| Formula | System | Method | Remark | Minimum segregation energy over all sites, relative to a substitutional site in bulk MoSi<sub>2</sub> (negative if bound) [eV] |
|---|---|---|---|---|
| Si substituting for Mo at the coincidence interface of tetragonal MoSi2(110) with TiN(001) | one antisite atom per 1.06 nm², matched at 6:12 surface cells, rotated by 1.7°, TiN strained by 2.7% and -3.8% | RPBE | not checked against measurements; an idealized interface, with no sites tried inside the TiN | -3.08 |